Simulation summary

| formula | symmetry | system | theory | remark | result |
|---|---|---|---|---|---|
| wurtzite GaN | P63mc | interstitial Au, in the lowest form on its migration path | hybrid DFT (HSE06) | not checked against measurements | charge-state +1 relaxation volume, Fermi level pinned to the valence band edge 23.2 Å^3; relaxation volume at charge +1, Fermi level at the bottom of the conduction band 29.3 Å^3 |
| baddeleyite-type HfO₂ | - | oxygen-site sulfur, in its lowest form at each charge | DFT (r2SCAN) | not checked against measurements | charge-state -1 relaxation volume, Fermi level pinned to the valence band edge 6.5 Å^3; relaxation volume at charge -1, Fermi level at the bottom of the conduction band 5.6 Å^3 |
| 4H-SiC | - | carbon divacancy, in its lowest form at each charge | DD-r2SCAN | not checked against measurements | defect relaxation volume for q = 0 -1.8 Å^3; slope of the defect formation energy versus biaxial strain in the (001) plane (tensile positive) for charge state 0 100 meV/%; dE_f/dε for uniaxial stress ∥ [100] (ε > 0 in tension, q = 0, min. over orientations) -99 meV/%; strain sensitivity of the defect formation energy under [100] uniaxial tensile stress, signed maximum over orientations (q = 0) 188 meV/% |
| wurtzite AlN | P6₃mc | aluminum-site carbon, in its lowest form at each charge | hybrid DFT (HSE06) | not checked against measurements | defect relaxation volume for q = 0 -6.4 Å^3; slope of the defect formation energy versus biaxial strain in the (001) plane (tensile positive) for charge state 0 63 meV/%; dE_f/dε for uniaxial stress ∥ [100] (ε > 0 in tension, q = 0, min. over orientations) -22 meV/%; strain sensitivity of the defect formation energy under [100] uniaxial tensile stress, signed maximum over orientations (q = 0) 111 meV/% |